Crystal	Space group	System	Method	Remark	CBM depth below vacuum [eV]
RuTaAs (111)	F-43m	outermost layer As, subsurface Ru, from the bulk band edges	HSE06	-	4.25
ZnMnO3	R-3	(10-14) surface, ending in O over 2 O, from the bulk band edges	r²SCAN+U	-	5.23
Ca4HfN4	P-1	(2-21) surface, ending in Ca4HfN4 over Ca4HfN4, from the bulk band edges	HSE06	-	0.94
orthorhombic Cu₂BaS₂ (100)	-	outermost layer Ba, subsurface S, from the bulk band edges	HSE06	-	1.24
Al₄B₆O₁₅ (11-20)	R3	outermost layer O, subsurface B, from the bulk band edges	HSE06	-	1.57
cubic Sn₂K₂O₃ (211)	-	outermost layer KSn (out of KSnO), subsurface 2 O, from the bulk band edges	HSE06	-	1.69
enargite-type Cu₃PSe₄ (010)	-	outermost layer Cu₂Se₂, subsurface PSe, from the bulk band edges	r²SCAN	-	4.45
Fe₂Sr₃O₅ (041)	Cmmm	outermost layer half a layer of O, subsurface SrO, from the bulk band edges	r²SCAN+U	-	2.07
Sn2Nb2O7	C2/m	(010) surface, ending in Sn over 2 O, from the bulk band edges	r²SCAN	-	3.38
ordered AgAlTe₀.₅Se₁.₅ (110)	C2	outermost layer Te, subsurface Al, from the bulk band edges	HSE06	-	4.00
Ru₄CeP₁₂ (100)	Im-3	outermost layer CeP₄, subsurface 4 P, from the bulk band edges	HSE06	-	4.50
MoTbO₄F (010)	P2₁/c	outermost layer O, subsurface O, from the bulk band edges	HSE06	4f levels left out	4.67
InMg₂SbO₆ (11-20)	R3	outermost layer O, subsurface O and O, from the bulk band edges	HSE06	-	4.67
K2PO3F	Pnma	(101) surface, ending in 2 O over K, from the bulk band edges	r²SCAN	-	0.55
wurtzite AlP	P63mc	(21-30) surface, ending in AlP over AlP, from the bulk band edges	HSE06	-	3.42
IrPr₂NaO₆ (001)	P2₁/c	outermost layer PrO, subsurface PrO, from the bulk band edges	r²SCAN	4f levels left out	2.86
PtCuBiS₃ (100)	P2₁2₁2₁	outermost layer Bi, subsurface Cu, 3 S, Bi, 2 Pt, Cu and 3 S, from the bulk band edges	HSE06	-	2.40
ScBi₃Se₆ (001)	P2₁/m	outermost layer Se, subsurface Se, Bi and Bi, from the bulk band edges	HSE06	-	4.75
In₂Ba₃P₄ (110)	C2/c	outermost layer Ba, subsurface P, from the bulk band edges	r²SCAN+rVV10	-	1.75
ZnSc2S4	Fd-3m	(110) surface, ending in half a plane of ScS2 over ZnScS2, from the bulk band edges	HSE06	-	5.11
Mo₂ScKO₈ (0001)	P-3m1	outermost layer half a layer of KO₂, subsurface Mo, from the bulk band edges	r²SCAN	-	2.90
tetragonal spinel V₂MnO₄ (110)	I4₁/a	outermost layer half a layer of Mn, subsurface 2 O, from the bulk band edges	HSE06	-	2.15
TaLaBa₂O₆ (111)	P2₁/c	outermost layer 2 O, subsurface 2 O and O, from the bulk band edges	HSE06	-	1.17
AlZn₂O₂N (100)	Cmc2₁	outermost layer ZnO, subsurface AlN, from the bulk band edges	HSE06	-	3.16